cubic titanium carbide (+1% uniaxial strain parallel to [110]) was studied in TPSS, where its average DOS within approximately ±0.2 eV of the Fermi level equals 0.148 states/eV per atom, its energy relative to the unstrained structure equals 1.002 meV/atom and its stress along the uniaxial loading direction (positive for tension) equals 4.208 GPa. Within WC, Sc3As2S (P-3m1, no. 164) is found to have an average DOS within approximately ±0.2 eV of the Fermi level of 0.314 states/eV per atom. cupric oxide (P4_2/mmc, no. 131) (-1.2% uniaxial strain parallel to [001]) was studied in PBEsol, where its average DOS within approximately ±0.2 eV of the Fermi level equals 0.538 states/eV per atom, its average Fermi velocity equals 3.094 10⁵ m/s, its direction-averaged Drude plasma frequency equals 3.730 eV, its basal-plane Drude plasma energy ħω_p equals 3.156 eV, its intraband plasma frequency ωp (E ∥ c) equals 4.670 eV and its orientationally averaged ρλ figure of merit equals 11.88 10⁻¹⁶ Ω m². Within HSE06, SrAg2PbS4 (I-42m) is found to have an average DOS within approximately ±0.2 eV of the Fermi level of 0.486 states/eV per atom. Within r2SCAN+D3(BJ), Rh5Mg (P-62m, no. 189) ((0001) biaxial strain, ε = -1%) is found to have an average DOS within approximately ±0.2 eV of the Fermi level of 1.107 states/eV per atom, an energy relative to the unstrained structure of 3.918 meV/atom and an average in-plane stress (tensile positive) of -4.492 GPa. AlLa3O (Pm-3m, no. 221) was studied in LDA, where its average DOS within approximately ±0.2 eV of the Fermi level equals 0.599 states/eV per atom. BaCaCu (P4/nmm) (on the lattice of BaCaZn) was studied in HSEsol+SOC, where its average DOS within approximately ±0.2 eV of the Fermi level equals 0.785 states/eV per atom. Within r2SCAN-L, SnCuS3 (R-3, no. 148) (-2.25% uniaxial strain parallel to [0001]) is found to have an average DOS within approximately ±0.2 eV of the Fermi level of 0.766 states/eV per atom. Within LDA, Sn2YZn (P4/mmm, no. 123) (in the unit cell of MgYSn2) is found to have an average DOS within approximately ±0.2 eV of the Fermi level of 0.430 states/eV per atom and an average Fermi velocity of 7.345 10⁵ m/s. corundum vanadium sesquioxide ((11-20) biaxial strain, ε = -1%) was studied in r²SCAN, where its average DOS within approximately ±0.2 eV of the Fermi level equals 0.500 states/eV per atom, its spin polarization ratio near the Fermi energy equals 100 % and its largest local magnetic moment (spin contribution) equals 1.646 μ_B. In the lab, unstrained V2O3 (R-3c) shows an ordered moment of 1.2 μB (for V). NiAs-type AlP (P63/mmc) was studied in HSE06, where its average DOS within approximately ±0.2 eV of the Fermi level equals 0.101 states/eV per atom. Within LDA, AlCu3 (I4/mmm, no. 139) is found to have an average DOS within approximately ±0.2 eV of the Fermi level of 0.307 states/eV per atom and an average Fermi velocity of 9.673 10⁵ m/s.